DFT results

h-BN with C substitutions at B sites (0,-1), (1,-1), (1,1) and N sites (0,-2), (0,0), (1,0) under an applied strain of (+2.5%, +2.5%) by ΔSCF with r2SCAN → triplet energy E_T 1.23 eV